DFT results

Li$_2$GeO$_3$ (lithium metagermanate) (space group Cmc2$_1$) by r²SCAN, for one domain at 0 K -> unsigned longitudinal piezoelectric modulus d in the c direction 11.0 pC/N
cristobalite-type boron phosphate (space group I-4) by r²SCAN, for one domain at 0 K -> unsigned longitudinal piezoelectric modulus d in the c direction 0.0 pC/N